{"formula": "TiAl3", "sg": "I4/mmm", "case": "D022 structure, in tension along [001], other stresses relaxed", "xc": "r²SCAN", "remark": "past the first instability in r2SCAN", "transverse strain (along [100], at 22.5% tensile strain) [%]": -1.4, "transverse strain (along [100], at 25% tensile strain) [%]": -1.5, "transverse strain (along [100], at 27.5% tensile strain) [%]": -1.5, "transverse strain (along [100], at 30% tensile strain) [%]": -1.5, "transverse strain (along [100], at 32.5% tensile strain) [%]": -1.6}
{"formula": "PtAl2", "sg": "Fm-3m", "case": "fluorite phase, relaxed tensile test along [100], constant confining pressure of 8 GPa, σ and ε referenced to the hydrostatically compressed crystal", "xc": "r²SCAN", "remark": "past the first instability in r2SCAN", "transverse strain (perpendicular to the load and to [010], at 25% tensile strain) [%]": -8.8, "transverse strain (perpendicular to the load and to [010], at 27.5% tensile strain) [%]": -9.4, "transverse strain (perpendicular to the load and to [010], at 30% tensile strain) [%]": -10.0, "transverse strain (perpendicular to the load and to [010], at 32.5% tensile strain) [%]": -10.5, "transverse strain (perpendicular to the load and to [010], at 35% tensile strain) [%]": -10.9, "transverse strain (perpendicular to the load and to [010], at 37.5% tensile strain) [%]": -11.4}
{"formula": "TaAl3", "sg": "I4/mmm", "case": "D022 structure, in tension along [100], other stresses relaxed", "xc": "r²SCAN", "transverse strain (along [010], at 1% tensile strain) [%]": -0.3, "transverse strain (along [010], at 2.5% tensile strain) [%]": -0.8, "transverse strain (along [010], at 5% tensile strain) [%]": -1.6, "transverse strain (along [010], at 7.5% tensile strain) [%]": -2.3, "transverse strain (along [010], at 10% tensile strain) [%]": -3.2, "transverse strain (along [010], at 12.5% tensile strain) [%]": -4.3}
{"formula": "WC", "sg": "P-6m2", "case": "WC-type structure, in tension along [10-11], other stresses relaxed", "xc": "r²SCAN", "transverse strain (along [-12-10], at 1% tensile strain) [%]": -0.3, "transverse strain (along [-12-10], at 2.5% tensile strain) [%]": -0.6, "transverse strain (along [-12-10], at 5% tensile strain) [%]": -1.1, "transverse strain (along [-12-10], at 7.5% tensile strain) [%]": -1.5, "transverse strain (along [-12-10], at 10% tensile strain) [%]": -1.8, "transverse strain (along [-12-10], at 12.5% tensile strain) [%]": -2.1}
{"formula": "Mo", "sg": "Im-3m", "case": "ordered alloy with Sn substituting for 1 of 16 Mo atoms, Mo15Sn (Pm-3m), neutral cell, [100] uniaxial tension with lateral and shear stresses relaxed", "xc": "r²SCAN", "transverse strain (along [010], at 15% tensile strain) [%]": -4.6, "transverse strain (along [010], at 17.5% tensile strain) [%]": -5.5}
{"formula": "BaZrO3", "sg": "Pm-3m", "case": "cubic perovskite, ideal tensile test along [100], cell free to relax under zero stress in the other components", "xc": "r²SCAN", "transverse strain (along [010], at 1% tensile strain) [%]": -0.2, "transverse strain (along [010], at 2.5% tensile strain) [%]": -0.5}
{"formula": "NiAl3", "sg": "Pnma", "case": "cementite structure with lattice parameters c < a < b, uniaxial tensile stress in the [010] direction, transverse stresses relaxed", "xc": "r²SCAN", "remark": "past the first instability in r2SCAN", "transverse strain (perpendicular to the load and to [100], at 12.5% tensile strain) [%]": 0.7, "transverse strain (perpendicular to the load and to [100], at 13.5% tensile strain) [%]": 0.9, "transverse strain (perpendicular to the load and to [100], at 15% tensile strain) [%]": 1.3, "transverse strain (perpendicular to the load and to [100], at 17.5% tensile strain) [%]": 2.3}
{"formula": "ZnO", "sg": "P63mc", "case": "wurtzite structure, in compression along [2-1-10], other stresses relaxed", "xc": "r²SCAN", "remark": "past the first instability in r2SCAN", "transverse strain (perpendicular to the load and to [0001], at 26% compressive strain) [%]": 9.2, "transverse strain (perpendicular to the load and to [0001], at 28% compressive strain) [%]": 9.7, "transverse strain (perpendicular to the load and to [0001], at 30% compressive strain) [%]": 10.4}